PET-MAD-S 1.6 (machine-learned potential) predicts that In2Te3 (diindium tritelluride) (space group Imm2, no. 44) (remark: doubtful: it includes the strain energy of another functional's geometry) has an energy relative to the F-43m structure of -39.91 meV/atom.
r²SCAN predicts that Ba1 Ge3 Te4 (space group Pm, no. 6) has a median energy of the optical transitions of 2.936 eV.
r2SCAN+rVV10 gives C2 Cr1 Mo2 (space group R-3m, no. 166) a net magnetic moment of 0.40 μB per atom.
HSE06 predicts that Cu7Sn3 (space group C2/m) (remark: doubtful: it includes the strain energy of another functional's geometry) has a formation energy of 0.05 eV per atom.
LDA gives Ba1 Hg1 Si1 (space group P6_3/mmc, no. 194) a lowest optical phonon at the zone centre (negative if imaginary) of 58.16 cm⁻¹.
HSE06 predicts that TiSe (titanium monoselenide) (space group P6_3/mmc, no. 194) (lattice parameters set to TiPo values) has a computed band gap of 0.00 eV.
HSE06 gives Ba2 Pd1 Te1 (space group R-3m, no. 166) a computed smallest direct gap of 1.126 eV, a shear modulus (Hill average) of 15.27 GPa, a Young's modulus (Hill average) of 38.80 GPa, an elastic constant C11 of 46.51 GPa, an elastic constant C12 of 16.93 GPa and an elastic constant C13 of 20.51 GPa.
revTPSS gives Bi1 Rh1 Se1 (space group P2_13, no. 198) (under 3 GPa) a volume of 20.3 Å³ per atom.
PBEsol gives V2P (divanadium phosphide) (space group I4/mcm, no. 140) a volume of 12.2 Å³ per atom.
PBEsol predicts that Ga2Al4AsSb5 (space group P3m1) (remark: doubtful: the gap is so narrow that the bands may be inverted) has a mean electron effective mass of 0.05 electron masses.
r²SCAN predicts that Nb1 Ni2 Ru2 W1 (space group Imm2, no. 44) has a density of 12.04 g/cm³, a mean distance to the nearest neighbour of 2.529 Å, a lattice constant a of 4.709 Å, a lattice constant b of 5.005 Å, a lattice constant c of 6.979 Å and a mean distance from the Ni site to its 6 nearest neighbours of 2.417 Å.
HSE03+SOC predicts that Be1 Cu3 O4 (space group P-43m, no. 215) has a density of states within about 0.2 eV of the Fermi level of 0.415 states/eV per atom.
As measured, unstrained In2S3 (β, I41/amd) has a smallest direct gap of 2.03 eV (300 K, optical). PBEsol predicts that In2S3 (indium sulphide) (space group Cc, no. 9) (under uniaxial strain of -4.5% in the [010] direction) has a computed smallest direct gap of 1.604 eV.
HSE06 predicts that As4 Li1 Pt3 Sr2 (space group P-4m2, no. 115) has a computed band gap of 0.00 eV.
GFN1-xTB (tight binding) gives Al1 Ga6 N2 P5 (space group Cm, no. 8) a volume of 19.5 Å³ per atom.
PET-MAD-S 1.6 (machine-learned potential) gives PdAs2O6 (palladium metaarsenate) (space group P-31m, no. 162) (+0.5% equibiaxial strain in (10-10)) a volume of 10.6 Å³ per atom.
SCAN+rVV10 gives Ag1 Au5 Sb1 (space group P4/mmm, no. 123) (-3% equibiaxial strain in (100)) a volume of 18.7 Å³ per atom.
HSE06 predicts that Cu3 Ni4 (space group I4/mmm, no. 139) (ε_biax = +1.5% in the (001) plane, all other strains zero) has a net magnetic moment of 0.42 μB per atom.
MACE-MPA-0 (machine-learned potential) predicts that Al1 Fe4 Si2 V1 (space group R3m, no. 160) (R3m ordering, 50% unlike pairs) has a volume of 11.0 Å³ per atom.
LDA predicts that ZrSiGe2 (space group Pmm2) has a computed band gap of 0.00 eV.
MACE-MPA-0 (machine-learned potential) predicts that RuIn2 (space group Fddd) (remark: without LO-TO splitting) has a highest zone-center phonon frequency of 176 cm⁻¹.
PET-OMat-S (machine-learned potential) predicts that Tl2SbBi (space group F-43m) has a formation energy of 0.17 eV per atom.
MACE-MPA-0 (machine-learned potential) predicts that Mg1 Pb1 Se4 Zn2 (space group I-42m, no. 121) has an elastic constant C11 of 49.42 GPa, an elastic constant C12 of 35.20 GPa, an elastic constant C13 of 36.82 GPa, an elastic constant C33 of 53.45 GPa and an elastic constant C44 of -1.10 GPa.
SevenNet-l3i5 (machine-learned potential) predicts that Al1 Cu1 Sc1 Sn1 (space group Pmmm, no. 47) has a volume of 18.3 Å³ per atom.